formula; space group; case; theory; remark; energy of formation [eV]
In3Ga3Se8; R-3m; neutral Ga-on-Se antisite (next to 1 Ga and 3 In), 28-atom cell, from the pure elements; HSE06 hybrid DFT; doubtful: it includes the strain energy of another functional's geometry; 1.4
ordered Hf2BiAs0.5P0.5; P-3m1, No. 164; neutral P self-interstitial (P_i), 32-atom simulation cell, with respect to the elemental phases; DFT-LDA; doubtful: it includes the strain energy of another functional's geometry; 2.1
RbSbTe2; R-3m, No. 166; neutral F interstitial (F_i), 28-atom simulation cell, with respect to the elemental phases; AM05; doubtful: it includes the strain energy of another functional's geometry; -2.5
NiPt2Co4Fe3; P4mm, No. 99; neutral Pt-on-Fe antisite defect (Pt_Fe) (site 2 of 3), 40-atom simulation cell, with respect to the elemental phases; PET-OMat-S (machine-learned potential); -; 0.0
Al3Ti2Hf4C3; C2/c, No. 15; neutral Al-on-Ti antisite defect (Al_Ti), 24-atom simulation cell, with respect to the elemental phases; vdW-DF3-opt1; doubtful: it includes the strain energy of another functional's geometry; 2.1
WV2CrN4; P-6m2, No. 187; neutral W-on-Cr antisite defect (W_Cr), 32-atom simulation cell, with respect to the elemental phases; DFT (PBEsol); -; 0.3
ordered Cd0.25Zn0.75Te; P1, No. 1; neutral vacant Zn site (Va_Zn) (site 1 of 3), 32-atom simulation cell, with respect to the elemental phases; SCAN+rVV10; doubtful: it includes the strain energy of another functional's geometry; 2.5
RuCr8; I4/mmm, No. 139; neutral vacant Cr site (Va_Cr) (14-fold site), Ru-rich limit, 27-atom supercell; DFT (PBEsol); -; 2.1